Simulation summary

formula & case & theory & remark & ¹⁷O quadrupole coupling constant (C_Q) [MHz] \\
\hline
am-InGaZnO$_{4}$ & O atom (bonded to 1 In, 1 Ga and 1 Zn at 1.93 to 2.06 Å), quenched, defect-free, sample ID 6 & r2SCAN with semicore states & such values missed their lab check; a learned potential made the glass & 4.66 \\